Q: What does HSE06@PBE give for Cs2CdZnO3 (Pc)?
A: The computed minimum direct band gap is 2.603 eV.

Task: estimate the GGA-PBEsol result for an ultrathin sheet of BiSbS3 (ε_biax = +1.6% in plane).
Answer: computed minimum direct band gap 1.385 eV